Crystal & System & Method & Remark & ΔE of dissociation at 0 K [eV] \\
\hline
the gas-phase dissociation Ta(SiH3)F4⁻ → Ta(SiH3)F3 + F⁻ & - & ωB97M-V//ωB97X-D3(BJ) & not checked against measurements & 4.17 \\
the gas-phase dissociation Mg(NMe2)⁺ → Mg⁺ + NMe2 & - & ωB97M-V//ωB97X-D3(BJ) & not checked against measurements; a ground state's spin is unsure & 1.88 \\
COBr⁻(g, loosely bound complex) → CBr(g) + O⁻(g) & - & ωB97M-V//ωB97X-D3(BJ) & not checked against measurements & 9.70 \\
the gas-phase dissociation Nb(NH2)3⁻ → Nb(NH2)2⁻ + NH2 & - & ωB97M-V//ωB97X-D3(BJ) & not checked against measurements; a ground state's spin is unsure & 3.59 \\
dissociation of SiCl$_{3}$(NiPr$_{2}$)⁻ into SiCl$_{2}$(NiPr$_{2}$) and Cl⁻ in the gas phase & - & ωB97M-V//ωB97X-D3(BJ) & not checked against measurements & 1.38 \\
Cl⁺ elimination from LuCl$_{3}$⁺ in vacuum to yield LuCl$_{2}$ & - & ωB97M-V//ωB97X-D3(BJ) & not checked against measurements & 7.44 \\
dissociation of BiBr$_{2}$⁻ into BiBr and Br⁻ in the gas phase & - & ωB97M-V//ωB97X-D3(BJ) & not checked against measurements & 1.44 \\
gas-phase dissociation Ga(allyl)Me2⁺ → GaMe2 + allyl⁺ & - & ωB97M-V//ωB97X-D3(BJ) & not checked against measurements & 3.03 \\
gas-phase dissociation InMeF⁺ → InMe⁺ + F & - & ωB97M-V//ωB97X-D3(BJ) & not checked against measurements & 3.89 \\
dissociation of NbF$_{3}$Cl$_{2}$⁻ into NbF$_{2}$Cl$_{2}$ and F⁻ in the gas phase & - & ωB97M-V//ωB97X-D3(BJ) & not checked against measurements & 4.34 \\
breakup of the free negative ion FeF⁻ into atomic iron and F⁻ & - & ωB97M-V//ωB97X-D3(BJ) & not checked against measurements & 2.70 \\
the gas-phase dissociation CF3O⁻ → CF3 + O⁻ & parent molecule: trifluoromethoxy radical & ωB97M-V//ωB97X-D3(BJ) & not checked against measurements & 7.27 \\
dissociation of TiH$_{3}$(SH)⁻ into TiH$_{2}$(SH) and H⁻ in the gas phase & - & ωB97M-V//ωB97X-D3(BJ) & not checked against measurements & 3.50 \\
gas-phase dissociation Ir(MeCp)(C2H4)⁻ → Ir(MeCp)⁻ + C2H4 & - & ωB97M-V//ωB97X-D3(BJ) & not checked against measurements & 2.72 \\
gas-phase dissociation InH(OMe)2⁺ (rearranged) → InH(OMe) + OCH3⁺ (rearranged) & - & ωB97M-V//ωB97X-D3(BJ) & not checked against measurements & 2.03 \\
dissociation of WOS$_{2}$⁻ into WS$_{2}$ and O⁻ in the gas phase & - & ωB97M-V//ωB97X-D3(BJ) & not checked against measurements; a ground state's spin is unsure & 8.71 \\